Computed values

Calculations on monoclinic Cu1 F4 Na2 (P2₁/c, #14) (+1.5% biaxial (100) strain at constant perpendicular cell length) with PBEsol yield a maximum spin magnetic moment on a single atom of 0.693 μB, a strain energy of 1.093 meV/atom and an avg. in-plane stress (+ = tension) of 1.601 GPa.
Calculations on cubic Al4 Cd1 Cu1 O8 (F4̄3m, #216) with PBEsol (remark: doubtful) yield a N(E) within ~0.4 eV of E_F of 0.245 states/eV per atom and a spin polarization around the Fermi energy of -74.25 %.
With PBE, we obtain for monoclinic Mg1 O4 Zn3 (Cm, #8) (uniaxial strain ∥ [001]: -1%) a conduction-band effective mass of 0.21 m0.
Calculations on cubic Ag2 H6 Mg1 Zn1 (Fm3̄m, #225) with PET-OMat-S (machine-learned potential) (remark: without LO-TO splitting) yield a highest Γ-point phonon frequency of 1582 cm-1.